Calculated properties

amorphous Si3N4 with 4.3 NH2 and 4.3 NH per nm², etch step (*N)3Si(NH2) + HCl(g) → (*N)3SiCl + NH3(g) (HCl replacing NH2), at the Si that starts bonded to N at 1.73, N at 1.73, N at 1.79 and N at 1.79 Å, whose 1.73 Å bond breaks, 1.16 nm² cell by r²SCAN+rVV10 (remark: one patch of a glass that a learned potential made; one site of one small amorphous model; the saddle covers only a later part of the step; the surface is metastable, as it has a lower form) → change in outward dipole moment per cell from the initial surface to the transition state -0.25 e Å, Hirshfeld charge of the reacting Si in the TS 0.47 e, Hirshfeld charge of the reacting N in the TS -0.25 e, Hirshfeld charge of the reacting Cl in the TS -0.11 e, Hirshfeld charge of the reacting H in the TS 0.09 e
Si0.5Ge0.5(100)-(2×1), with one H on each dimer atom, etch step (*Ge)2(*SiH)GeH + Br(g) → (*Ge)2(*SiH)Ge• + HBr(g) (Br• taking H), 1.22 nm² cell by r²SCAN+rVV10 (remark: one random arrangement of the alloy) → dipole moment change Δμz per cell (z pointing out of the surface, after minus before the step, any volatile product removed) -0.02 e Å
a-SiO2 with 4.1 Si-CH3 groups/nm², etch step (*O)3Si(CH3) + HF(g) + NH3(g) → (*O)3SiF + CH4(g) + NH3(g) (HF replacing CH3, with NH3 as the proton's relay), at the Si that starts bonded to O at 1.61, O at 1.64, O at 1.66 and C at 1.84 Å, whose 1.84 Å bond breaks, 1.45 nm² cell by r²SCAN+rVV10 (remark: one patch of a glass that a learned potential made; one site of one small amorphous model; the saddle covers only a later part of the step) → change in outward dipole moment per cell from the initial surface to the transition state 0.68 e Å
Cl-terminated Si(001)-2×1 (except at the reaction site), reaction AsH2C(CH3)3(g) → AsHC(CH3)3* + H* (dissociative adsorption) at the two atoms of one dimer (bare Si and bare Si), 2.36 nm² cell by r²SCAN+rVV10 → change in outward dipole moment per cell from the initial surface to the transition state 0.76 e Å, Hirshfeld partial charge of the reacting As at the TS 0.21 e, Hirshfeld partial charge of the reacting H at the TS -0.02 e, change in the cell's outward dipole (with the products adsorbed, from the surface before the step) 0.36 e Å
hydrogen-terminated germanium (110) with one Ge-H bond per top-layer atom, etch step (*Ge)(*GeH)2GeH + H2O(g) + H2O(g) → (*Ge)(*GeH)2Ge(OH) + H2(g) + H2O(g) (H2O replacing H, with a second H2O as the proton's relay), 1.36 nm² cell by r²SCAN+rVV10 → change in outward dipole moment per cell from the initial surface to the transition state 0.21 e Å, Hirshfeld charge of the reacting Ge in the TS 0.17 e, dipole moment change Δμz per cell (z pointing out of the surface, after minus before the step, any volatile product removed) -0.11 e Å
clean AlN(11-20) slab, reaction InCH3(g) → InCH3* (adsorption of a growth species), 1.07 nm² cell by r²SCAN+rVV10 → change in the cell's outward dipole (with the molecule adsorbed, from the slab before adsorption) 0.19 e Å
bare (0001) surface of α-Al2O3, etch step *OH + *OH → *O + H2O(g) (H2O forming from OH and a neighbouring OH; once the site has reacted with 2 HBr), 1.37 nm² cell by r²SCAN+rVV10 → change in outward dipole moment per cell from the initial surface to the transition state -0.18 e Å, highest occupied orbital energy ε_HOMO of the slab relative to E_vac (post-step, any volatile product removed) -6.81 eV, E_LUMO of the reacted slab (E_vac = 0, any gas product removed) -2.73 eV, dipole moment change Δμz per cell (z pointing out of the surface, after minus before the step, any volatile product removed) -0.20 e Å
hydrogen-covered (0001) surface of 4H-SiC, neutral As atom on Si's site, 0.98 nm² cell by r²SCAN+rVV10 → change in the cell's outward dipole (with As in the top atomic layer, without that site's H, from the slab with As in the fifth atomic layer) -0.06 e Å
hydrogen-passivated silicon (110) surface, neutral Al atom on Si's site, 1.25 nm² cell by r²SCAN+rVV10 → change in the cell's outward dipole (with Al in the top atomic layer, from the slab with Al in the sixth atomic layer) -0.40 e Å, change in the cell's outward dipole (with Al in the second atomic layer, from the slab with Al in the sixth atomic layer) -0.27 e Å, change in the cell's outward dipole (with Al in the third atomic layer, from the slab with Al in the sixth atomic layer) -0.21 e Å, change in the cell's outward dipole (with Al in the fourth atomic layer, from the slab with Al in the sixth atomic layer) -0.13 e Å, change in the cell's outward dipole (with Al in the top atomic layer, without that site's H, from the slab with Al in the sixth atomic layer) 0.00 e Å
clean Si(001)-2×1, with its top layer of Ge, reaction Bi (adatom) + Ge (top layer) → Bi (top layer) + Ge (adatom) (incorporation of an adatom), 2.36 nm² cell by r²SCAN+rVV10 → change in the cell's outward dipole (with Bi in the top layer, and the Ge atom that it displaced as an adatom nearby, from the slab with Bi as an adatom) -0.08 e Å
GaN(10-10), with one OH on each top Ga and one H on each top N, etch step *Ga + *OH + HI(g) → *Ga-I + H2O(g) (HI turning OH into H2O), 0.99 nm² cell by r²SCAN+rVV10 → dipole moment change Δμz per cell (z pointing out of the surface, after minus before the step, any volatile product removed) -0.12 e Å
hydroxylated β-Ga2O3(010), with 5.8 terminal OH and 5.8 bridging OH per nm², etch step *Ga + *OH + HCl(g) → *Ga-Cl + H2O(g) (HCl turning OH into H2O), 1.37 nm² cell by r²SCAN+rVV10 → dipole moment change Δμz per cell (z pointing out of the surface, after minus before the step, any volatile product removed) -0.45 e Å